DFT results

formula, space group, case, method, remark, result
InN₂Ti₃, P6₃/mmc, -, DFT-r2SCAN, -, volume 12.7 Å³/atom
alpha-ThSi2-type lanthanum digermanide (105), -, -, DFT-r2SCAN, "on (105), N next to La, H to Ge and La", barrier to splitting adsorbed NH3 in r2SCAN 1.39 eV; barrier to splitting gaseous NH3 in r2SCAN 0.46 eV; energy of NH3's fragments side by side in r2SCAN -0.44 eV; transition-state energy for splitting NH3 in r2SCAN 0.458 eV
GaBr, Cmcm, -, DFT-HSE06, -, calculated least direct gap 2.03 eV; calculated band gap with spin-orbit coupling 1.90 eV
anti-NiAs-type niobium nitride (202̄1), -, -, DFT-PBEsol, -, surface energy 2.57 J/m2
lutetium metaphosphate, Cc, -, DFT-r2SCAN, -, magnetic moment 0.00 μB/atom
Cd₂MgTe₄Zn, I4̄, carriers: electrons, "HSE06 with spin-orbit coupling where it matters, over all directions", -, electron effective mass 0.13 m_e
divanadium carbide (011̄3), P3̄m1, -, r2SCAN+rVV10, -, surface energy 3.35 J/m2
B₂Fe₄MnSi (001), I4/mcm, -, RPBE, -, adsorption energy of O by RPBE -0.086 eV